4H-silicon carbide [P6₃mc, No. 186], substitutional Fe impurity at the Si site, 4H polytype, hexagonal (h) Si site, charge +1, 1 unpaired electron by HSE06 (partly with r2SCAN force constants) + T-matrix (remark: not checked against measurements; the defect's scattering is probably a little low; a weak resonance can come from the cell's size; leaves out scattering by the defect's spin or reorientation; from a small supercell, whose images affect the defect strongly) → phonon frequency at the scattering resonance 6.0 THz